monoclinic Li2PbGeS3Se (Cm)
functional: r2SCAN
me*: 0.38 m0

cubic Ba2OsInO6 (Fm-3m), neutral In vacancy, 40-atom simulation cell, with respect to the elemental phases
functional: r2SCAN
remark: not the ground state; doubtful
defect formation energy: 3.7 eV